Compound; Theory; Remark; Migration barrier of the Ag_Rh–V_Rh complex in the [001] direction [eV]; Migration barrier of the Ag_Rh–V_Rh complex in the [1-30] direction [eV]
Ag diffusion along the Σ5(310)[001] STGB in fcc Rh; RPBE; the same calculation in r2SCAN missed its lab check; 1.29; 1.34